Computed values

| compound | space group | system | method | calculated smallest valence-to-conduction band gap at the same k-point [eV] |
|---|---|---|---|---|
| SiCO₄ | Cmmm, #65 | at 4 gigapascals | HSE06@PBE | 4.276 |
| GaAlNP | Cm, #8 | - | HSE06@PBE | 1.018 |